With HSE06, we obtain for a (001) slab of orthorhombic BaIrP (Cmce) (7.7 Å thick film) an ionization energy of 4.00 eV. With PBEsol+D3, we obtain for the (001) surface of Sr3GeO (Pnma) (7.1 Å film) an ionization energy of 0.70 eV. With rev-vdW-DF2, we obtain for a two-dimensional structure of monoclinic SrMg$_2$I$_6$ (C2/m) (number of layers: 2) an ionization energy of 6.60 eV. Calculations on a (010) slab of anti-PbCl2-type rubidium telluride (5.5 Å thick film) with HSE06 yield an ionization energy of 2.95 eV. In the lab, Rb2Te (phase not stated) shows an ionisation energy of 3.7 eV (photoemission threshold). Calculations on a two-dimensional structure of trigonal ordered InTe$_{0.5}$Se$_{0.5}$ (P-3m1) (number of layers: 2) with rev-vdW-DF2 yield an ionization energy of 5.70 eV. With HSE06, we obtain for a (11-20) slab of hexagonal FrScSe$_2$ (P6$_3$/mmc) (8.0 Å thick film) an ionization energy of 4.48 eV. With r2SCAN+D3(BJ)-ATM, we obtain for a (010) slab of orthorhombic BeZn$_2$S$_3$ (Imm2) (16.5 Å thick film) an ionization energy of 6.24 eV. Calculations on a (110) slab of tetragonal Pb$_3$Sn$_2$S$_3$Se$_2$ (I4mm) (11.8 Å thick film) with r2SCAN+rVV10 yield an ionization energy of 4.50 eV. Calculations on a (100) slab of tetragonal ordered Sr$_{0.5}$Ca$_{0.5}$TiO$_3$ (I-42m) (8.1 Å thick film) with PBEsol yield an ionization energy of 6.21 eV. Calculations on a (010) slab of orthorhombic SrAu$_2$SiSe$_4$ (I222) (19.3 Å thick film) with HSE06 yield an ionization energy of 5.82 eV. Calculations on a (11-20) slab of rhombohedral ordered Mg$_{0.4}$Cd$_{0.6}$Se$_{0.2}$Te$_{0.8}$ (R3m) (9.0 Å thick film) with HSE12 yield an ionization energy of 6.24 eV. With HSE06, we obtain for the (010) surface of AuAlS2 (P2/c) (10.6 Å film) an ionization energy of 5.90 eV. With HLE16, we obtain for a (010) slab of monoclinic ordered Cd$_{0.75}$Zn$_{0.25}$S$_{0.75}$Se$_{0.25}$ (Cm) (10.2 Å thick film) an ionization energy of 7.44 eV. With r2SCAN+D3(BJ), we obtain for a (110) slab of tetragonal silver aluminate (I-42d) (8.7 Å thick film) an ionization energy of 6.03 eV. With HSEsol+SOC, we obtain for a (100) slab of triclinic CsTiSeS$_2$ (P-1) (5.4 Å thick film) an ionization energy of 5.44 eV. With PBEsol, we obtain for a (100)-oriented film of potassium cuprate(III) (thickness ~9 Å, Na replacing the outermost K atoms) an ionization energy of 4.53 eV. Calculations on the (11-20) surface of BaReF6 (R-3m) (3.7 Å film) with r²SCAN yield an ionization energy of 5.69 eV. Calculations on a (001) slab of orthorhombic cesium bromodiiodide (Pnma) (9.7 Å thick film) with r²SCAN yield an ionization energy of 6.24 eV. With PBEsol, we obtain for a (11-20) slab of rhombohedral Ga$_2$Al$_2$N$_3$P (R3m) (4.9 Å thick film) an ionization energy of 4.94 eV. With HISS, we obtain for a (100) slab of orthorhombic RbNa$_2$Bi (Pmmn) (10.9 Å thick film) an ionization energy of 3.43 eV. With HSE06, we obtain for a (100) slab of monoclinic ordered PdSe$_{0.5}$S$_{1.5}$ (P2$_1$) (11.5 Å thick film) an ionization energy of 5.71 eV. With rev-vdW-DF2, we obtain for a neutral $\mathrm{V_{S}}$ center (site 2 of 4) in a sheet of Sn$_2$PtS$_4$Se$_2$ (calculated in a cell of 27 atoms) (remark: doubtful) an ionization energy of 5.49 eV. With PBEsol, we obtain for a (10-10) slab of trigonal Ga$_3$Al$_2$SbN$_3$As$_3$ (P31m) (15.4 Å thick film) an ionization energy of 4.74 eV. With PBEsol, we obtain for a (001) slab of monoclinic CaTl$_2$Br$_4$ (C2/m) (15.8 Å thick film) an ionization energy of 6.10 eV.